DFT results

BiSbAsP (space group P1) by HSE06 (remark: doubtful: it includes the strain energy of another functional's geometry) -> enthalpy of mixing ΔH$_{mix}$ from the Pm end members BiSbAs$_{2}$ and BiSbP$_{2}$ 3.861 meV atom⁻¹
Bi$_{2}$Sb$_{2}$AsP$_{3}$ (space group Cm) by MS-PBEl (remark: doubtful: it includes the strain energy of another functional's geometry) -> enthalpy of mixing ΔH$_{mix}$ from the Pm end members BiSbAs$_{2}$ and BiSbP$_{2}$ -1.092 meV atom⁻¹
Bi2Sb2As3P (space group Cm) by HSE06 (remark: doubtful: it includes the strain energy of another functional's geometry) -> enthalpy of mixing ΔH$_{mix}$ from the Pm end members BiSbAs$_{2}$ and BiSbP$_{2}$ 4.912 meV atom⁻¹